With r2SCAN, we obtain for NbTa2Ti8 in C2/m an average volume per atom of 17.6 Å3/atom. Calculations on La2Ir4InSi3 in P-4m2 with r2SCAN yield an incompressibility of 165 GPa.